silicon (Si), Ga_Si–Al_Si pair, net spin moment: 0 μB for charge 0, 1 μB for charge -1 by HSE06 (remark: from an extrapolated curve; such barriers missed their lab check, and real ones can be far lower) → Eb,n (classical, CC diagram, q = 0 before capture) 0.07 eV, classical hole trapping barrier from configuration-coordinate potential energy curves, defect charge -1 before capture 0.19 eV
otherwise hydrogen-terminated Ge(110) surface, reaction BCl3(g) → BCl2* + Cl* (dissociative adsorption) at two bonded surface atoms (bare Ge and bare Ge), 1.36 nm² simulation cell by rev-vdW-DF2//r2SCAN+rVV10 (remark: r2SCAN+rVV10 missed its lab check on barriers; a barrierless path may exist) → activation energy from the adsorbed state 0.07 eV, energy of the transition state above the separated reactants -0.25 eV, barrier for the reverse reaction 0.83 eV, overall kinetic barrier (largest cumulative energy climb between any state and a later one) 0.07 eV